First-principles data

- TiTaCN (R3m), (11$\bar{2}$0)-oriented surface, film 9.2 angstroms in thickness: DFT-PBE electronic DOS in a window of about ±0.2 eV centered on the Fermi energy 0.339 states/eV per atom
- MnFeCo$_2$ (Immm), (010)-oriented surface, film 4.1 angstroms in thickness: DFT-PBE (remark: doubtful) electronic DOS in a window of about ±0.2 eV centered on the Fermi energy 0.953 states/eV per atom
- Fe$_4$Co (I4/m), (110)-oriented surface, film 13.3 angstroms in thickness: DFT-PBEsol surface energy 2.99 J m-2
- Li3LaBi2 (P-3m1): DFT (r2SCAN) calculated smallest valence-to-conduction band gap at the same k-point 0.921 eV
- YP (Fm-3m), (001) surface, 16.8 Å film: DFT (r2SCAN) electronic DOS in a window of about ±0.2 eV centered on the Fermi energy 0.046 states/eV per atom
- K$_2$SbNbO$_6$ (Pmm2), neutral antisite potassium on the antimony sublattice, 40-atom simulation cell: DFT (LDA) (remark: doubtful: the moment doesn't fit the electron count, so bands are partly filled on this k-mesh) net spin magnetisation per cell 1.652 Bohr magnetons, maximum local spin moment 0.241 Bohr magnetons
- B20 NiSi, neutral silicon monovacancy, 32-atom simulation cell: DFT (r2SCAN) electronic DOS in a window of about ±0.4 eV centered on the Fermi energy 0.297 states/eV per atom
- GeBi$_3$SbTe$_7$ (P3m1), neutral antisite bismuth on the tellurium sublattice (site 2 of 7), 36-atom simulation cell: rev-vdW-DF2 (remark: doubtful) net spin magnetisation per cell 0.047 Bohr magnetons, maximum local spin moment 0.004 Bohr magnetons
- HgMgSeTe (R3m), (11$\bar{2}$0)-oriented surface, film 13.5 angstroms in thickness: PBE0@PBE CBM depth below vacuum 3.81 eV
- β-FeB, (001)-oriented surface, film 8.0 angstroms in thickness: MACE-MPA-0 (machine-learned potential) surface energy 2.82 J m-2
- half-Heusler YPtBi, antimony-on-bismuth substitution, site fraction 1/8: SCAN (remark: doubtful: it includes the strain energy of another functional's geometry) ΔE$_{sub}$ -0.58 eV
- FePd (R$\bar{3}$m), (11$\bar{2}$0)-oriented surface, film 8.1 angstroms in thickness: DFT (LDA) net magnetic moment μ 1.66 μ_B/atom